First-principles data

r2SCAN predicts that Pt2Au3Zn4 (#12) has a V/N of 15.2 Å³ per atom.
HSE06 predicts that Na2CdUSe4 (#10) has a calculated energy band gap of 2.32 eV.
r2SCAN gives Tl2BaRuF8 (#10) a Tl 6s orbital occupancy per atom of 1.9, a band center ε_6s − E_VBM of occupied Tl states of -3.22 eV, a Tl 6p orbital occupancy per atom of 0.4, a band center ε_6p − E_VBM of occupied Tl states of -4.12 eV, a Ba 5p orbital occupancy per atom of 5.9 and a band center ε_5p − E_VBM of occupied Ba states of -11.31 eV.
r2SCAN predicts that Hf4Ir3Zn (#139) has an average Bader volume per Hf atom of 13.1 Å^3, an average Bader volume per Ir atom of 25.1 Å^3 and an average Bader volume per Zn atom of 15.1 Å^3.
r2SCAN predicts that Ti4GaSn (#12) has an average Bader volume per Ti atom of 14.1 Å^3, an average Bader volume per Ga atom of 21.0 Å^3 and an average Bader volume per Sn atom of 25.7 Å^3.
r2SCAN gives Pb8Cd(BO3)6 (#148) a calculated spin-orbit-corrected direct band-gap energy of 3.29 eV.
r2SCAN gives Na2PaTiS4 (P2/m) a DOS(EF) of 0.041 per eV per atom.
r2SCAN gives FrNaH2 (#129) a m* of holes parallel to the (001) plane of 1.0 m_e.
r2SCAN predicts that Cu7Au3Al4 (#12) has a PDOS(EF) of copper 3d orbitals per eV per atom of Cu of 0.099, a PDOS(EF) of gold 5d orbitals per eV per atom of Au of 0.097 and a PDOS(EF) of aluminum 3p orbitals per eV per atom of Al of 0.41.
r2SCAN predicts that Ca3Ga5 (Cmcm) has an ε2^inter(3 eV) of 17 and an ε2^inter(5 eV) of 5.0.
r2SCAN predicts that W2Rh2Pt (#15) has an ε2^inter(3 eV) of 28 and an ε2^inter(5 eV) of 12.
r2SCAN predicts that Y6In2ON (Fm-3m) has a position of the reflectivity dip of 500 nm and a reflectance at the local minimum of the reflection spectrum of 50 %.
r2SCAN predicts that La3Ga2Al (P4/mmm) has a visible light transmittance of a 10 nm film of 17 %, a hyperbolic bandwidth of 0.00 eV and a mean imaginary part of the interband dielectric function from 800 to 2500 nm of 38.
r2SCAN gives TlAgSnS3 (Pnma) an avg. Bader charge (Tl) of 0.60 e, an avg. Bader charge (Ag) of 0.39 e, an avg. Bader charge (Sn) of 1.67 e and an avg. Bader charge (S) of -0.89 e.
r2SCAN gives BaRhSi2 (#63) a colour parameter L* of 68, a colour parameter a* of 5, a CIE 1976 b* coordinate of 0.00 and a chroma C* of 5.
r2SCAN predicts that YMg12 (#139) has a σ_abs/V for a small spherical nanoparticle in water at λ = 400–700 nm of 8.4 μm²/μm³ and a σ_abs/V for a small spherical nanoparticle in water at λ = 700–1350 nm of 2.4 μm²/μm³.